First-principles data

1. trigonal Al3NP2 (P3m1, no. 156), neutral missing aluminum atom (next to 3 N and 1 P), 24-atom cell, from the pure elements: PBE+D3 (remark: doubtful: it includes the strain energy of another functional's geometry) defect formation energy 4.64 eV
2. tetragonal HfTiN2(110) surface (P4/mmm, no. 123), 10.9 Å film: DFT (PBEsol) average DOS within approximately ±0.2 eV of the Fermi level 0.393 states/eV per atom
3. monoclinic Hf2Se3Te (Cm, no. 8), sheet, 1 layer: PBE+D3(BJ) (remark: doubtful) average DOS within approximately ±0.2 eV of the Fermi level 0.109 states/eV per atom
4. orthorhombic B6P4SbAs (C222, no. 21): MACE-MPA-0 (machine-learned potential) cell volume per atom 13.1 Å³ per atom